First-principles data

- gas-phase dissociative ionization e⁻ + MoCpMe → MoCp + CH3⁺ + 2 e⁻: r2SCAN-D4//ωB97X-D3(BJ) (remark: not checked against measurements) thermodynamic threshold (T = 0 K) 12.98 eV
- Ru(0001), with a full layer of H in fcc hollows, Ru atom (bonded to 4 O) of intact adsorbed RuO4, coverage 0.99 per nm²: r2SCAN ΔSCF on r2SCAN+rVV10 geometries (remark: its lab check passed, but had no case like this; at best metastable, as a reacted form is lower; less sure for a transition metal in a compound) Fermi-referenced Ru 3d5/2 XPS binding energy calibrated to a single measured peak 283.49 eV, XPS chemical shift of Ru 3d5/2 from the substrate component 3.49 eV, initial-state part of BE(Ru 3d5/2) − BE(substrate Ru 3d5/2) 3.41 eV, final-state relaxation term in BE(Ru 3d5/2) − BE(substrate Ru 3d5/2) 0.08 eV
- gaseous Hf(OMe)2, name: dimethoxohafnium: binary-encounter-Bethe (BEB) theory on Hartree-Fock orbitals with an ωB97M-V threshold (remark: not checked against measurements; Hartree-Fock's electronic state may differ from DFT's) peak electron-impact total ionization cross section (TICS) 13.6 Å², electron energy at the peak of the ionisation cross section 73 eV
- SiO2(101) (α-cristobalite, single SiOH: 4.9 nm⁻²), O atom (in C2H8HfInO3; bonded to H and Hf; accepting an H bond from O) of the adsorbed product of the step Hf-O-H* + InMe3 → Hf-O-InMe2* + CH4 (earlier: HfCl4 binds at O-H and loses Cl as HCl, then H2O replaces the grafted group's Cl with OH, releasing HCl (three times)), surface coverage 0.61 nm⁻²: PBEsol ΔSCF on r2SCAN+rVV10 geometries (remark: its lab check passed, but had no case like this; the product may have lower forms) oxygen 1s ionisation energy referred to the adsorbate-free surface's vacuum level after calibration against a single measured line 537.70 eV, XPS chemical shift of O 1s from the substrate component -0.24 eV
- WC (space group P-6m2), free-standing 0.97 nm diameter [10-10] nanowire, 36 atoms per repeat, as W18C18: r2SCAN (remark: this method missed its lab check on elements' work functions) WF 4.35 eV
- hydroxylated monoclinic HfO2(-111), with 2.3 terminal OH and 2.3 bridging OH per nm², band of the bend of OH bonded to two Hf (the lower in wavenumber of 2 such; one mode per cell) at the reacting site after the step O-H* + O-HfCl3* → (O)2HfCl2* + HCl (earlier: HfCl4 binds at O-H and loses Cl as HCl), 1.3 nm² cell: r2SCAN+rVV10 (remark: not checked against measurements; the product may have lower forms) per-cell infrared absorption intensity for light polarized normal to the surface 23 km/mol
- isolated neutral Tc–Pt atom pair, lowest-energy electronic solution found: scalar-relativistic r2SCAN highest occupied molecular orbital (HOMO) energy at r = 1.5 Å -3.71 eV, highest occupied molecular orbital (HOMO) energy at r = 1.6 Å -3.74 eV, highest occupied molecular orbital (HOMO) energy at r = 1.8 Å -4.54 eV, highest occupied molecular orbital (HOMO) energy at r = 2 Å -4.82 eV, highest occupied molecular orbital (HOMO) energy at r = 2.2 Å -4.94 eV
- vacancy-compensated Be-substituted B1-Al0.75Sc0.25N (dopant cation fraction 12.5%, 4.17% of N sites empty), stress-free, Al30Sc12Be6N46 SQS supercell, one configuration: r2SCAN (remark: not checked against measurements) a-axis lattice constant 4.190 angstrom